First-principles data

1. MgCu5 (R32), neutral nitrogen at an interstitial site, 24-atom host supercell, Mg-rich regime: r2SCAN+D4 (remark: doubtful: it includes the strain energy of another functional's geometry) E_f 0.92 eV
2. HfNb3WC5 (R3m), neutral hafnium on the niobium site (site 1 of 3), 40 atoms per supercell, pure elements as reference: SevenNet-l3i5 (machine-learned potential) E_f -1.35 eV
3. La2YSb2 (P4/mbm), neutral carbon at an interstitial site, 30 atoms per supercell, pure elements as reference: PBEsol E_f -0.26 eV
4. Ta2NbAl9 (I4/mmm), neutral aluminum on the niobium site, 48 atoms per supercell, pure elements as reference: HSE06 (remark: doubtful: it includes the strain energy of another functional's geometry) E_f 3.86 eV
5. NiCu5Al2 (P4/mmm), neutral Al-on-Cu antisite (next to 4 Al, 6 Cu and 2 Ni), 32-atom cell, from the pure elements: HSE06 (remark: doubtful: it includes the strain energy of another functional's geometry) E_f -0.52 eV
6. Ag5Pb2O6 (P-31m), neutral carbon at an interstitial site, 26 atoms per supercell, pure elements as reference: LDA (remark: doubtful: it includes the strain energy of another functional's geometry) E_f 0.64 eV
7. BaOsBiO6 (P312), neutral bismuth self-interstitial, 27 atoms per supercell, pure elements as reference: PBEsol (remark: doubtful) E_f 1.58 eV
8. Sr3Al2SnO9 (P-3m1), neutral oxygen self-interstitial, 45 atoms per supercell, pure elements as reference: MACE-MPA-0 (machine-learned potential) E_f 1.59 eV
9. CaPdIn4 (P21/m), neutral missing indium atom (next to 3 Ca, 6 In and 3 Pd), 24 atoms per supercell, pure elements as reference: r2SCAN+SOC (remark: doubtful: it includes the strain energy of another functional's geometry) E_f 1.59 eV
10. Ga8Se3S5 (P3m1), neutral missing sulfur atom (site 3 of 5), 48 atoms per supercell, pure elements as reference: PET-OMat-S+D3(BJ) (machine-learned potential) E_f 3.20 eV
11. HfTi3Cu2 (P4mm), neutral missing copper atom (13-fold site), 24 atoms per supercell, pure elements as reference: HSE06 (remark: doubtful: it includes the strain energy of another functional's geometry) E_f 1.46 eV
12. LaRhPdGa2 (P4/nmm), neutral palladium on the rhodium site, 30 atoms per supercell, pure elements as reference: LDA (remark: doubtful: it includes the strain energy of another functional's geometry) E_f 0.05 eV